Computed values

[LDA] K₃SbO₄ [No. 218]: mean electron effective mass = 0.46 m_e
[PBEsol] CsCl-type BaO [Pm-3m]: mean electron effective mass = 0.42 m_e; vs experiment: BaO (phase not stated): electron mass 0.86 m_e (500 to 700 K, polaron, Hall mobility)
[r²SCAN] AlGa₂As₃ [No. 21] (remark: doubtful): mean electron effective mass = 0.09 m_e
[mBJ] SrHOF [No. 186], under +4.5% shear between [11̄00] and [112̄0]: mean electron effective mass = 0.61 m_e
[HSE06] CdZn₃Mg₄Se₈ [No. 5], under uniaxial strain of +3% in the [001] direction: mean electron effective mass = 0.17 m_e
[r²SCAN] Lu₂Ba₃Se₆ [No. 139]: mean electron effective mass = 0.84 m_e
[PBEsol] CuCN [No. 183], ε_biax = +1.2% in the (112̄0) plane (remark: doubtful): mean electron effective mass = 0.31 m_e
[HSE06+D3(BJ)] C₅H₁₃N₃O₃ [No. 2], +2% (001) biaxial strain, out-of-plane dimension fixed (remark: doubtful: a control may not isolate what it is meant to, or may not be quite as described): mean electron effective mass = 6.16 m_e
[PBEsol+D3(BJ)] C₆H₂B₂Cl₂S₄ [No. 2], under 2 GPa: mean electron effective mass = 1.44 m_e
[GLLB-SC] TiZrSrBaO₆ [No. 216], under uniaxial strain of +4.5% in the [001] direction, other dimensions fixed: mean electron effective mass = 0.87 m_e
[LDA] YOBr [R-3m], on the lattice of YOCl: mean electron effective mass = 1.24 m_e
[HSE06+D3] GeH₂Br₂ [No. 15]: mean electron effective mass = 0.64 m_e